Simulation summary

Within WC, cubic TiVCo$_{6}$N$_{2}$ (space group Fm-3m) (remark: doubtful: it includes the strain energy of another functional's geometry) is found to have a VCo$_{3}$N–TiCo$_{3}$N mixing energy (Pm-3m endmembers as reference) of -2.541 meV/atom.